First-principles data

r2SCAN gives Bi substituting for Al in 211 MAX phase Nb₂AlC (1 in every 8 substituted) a substitution energy E_sub of 1.66 eV.

HSE06 predicts that Sb substituting for Sn (next to 11 Ag and 1 Sn) in Ag₈Sn₃ intermetallic (space group C2/m) (1 in every 9 substituted) (remark: doubtful: it includes the strain energy of another functional's geometry) has a substitution energy E_sub of 0.08 eV.

MS1 gives Pb substituting for Tl (site 1 of 2) in ScTl₂SbTe₄ (space group P2/m) (1 in every 8 substituted) (remark: doubtful: it includes the strain energy of another functional's geometry) a substitution energy E_sub of 0.56 eV.

WC gives Lu substituting for Zr in silver iron zirconium fluoride AgFeZr₂F₁₁ (space group C2/m) (1 in every 4 substituted) (remark: doubtful: it includes the strain energy of another functional's geometry) a substitution energy E_sub of -0.56 eV.